With r²SCAN, we obtain for Ru4AlGe3 (Im-3m) a density of states within about 0.4 eV of the Fermi level of 0.280 states/eV per atom, a shear modulus (Hill average) of 88.77 GPa, a Young's modulus (Hill average) of 236.6 GPa, a highest zone-centre vibration of the computed cell of 316.9 cm⁻¹, an energy of mixing from RuAl and RuGe in the Pm-3m structure of -30.94 meV/atom and a Poisson's ratio (Hill average) of 0.333.
Calculations on Nb2Hf2TiTaSi4 (P2/m, No. 10) with HSE yield a density of states within about 0.4 eV of the Fermi level of 0.264 states/eV per atom, a highest zone-centre vibration of the computed cell of 483.5 cm⁻¹ and an energy of mixing from TaTiNb4Si4 and TaTiHf4Si4 in the P4/m structure of -6.333 meV/atom.
With optB86b-vdW, we obtain for Pb4Mg3S7 (R-3m, No. 166) (+1.5% uniaxial strain along [0001]) a density of states within about 0.4 eV of the Fermi level of 0.046 states/eV per atom.
With r²SCAN, we obtain for GaAl3NbZr (R3m, No. 160) a density of states within about 0.4 eV of the Fermi level of 0.381 states/eV per atom, a highest zone-centre vibration of the computed cell of 500.2 cm⁻¹ and an energy of mixing from ZrNbAl4 and ZrNbGa4 in the F-43m structure of -27.51 meV/atom.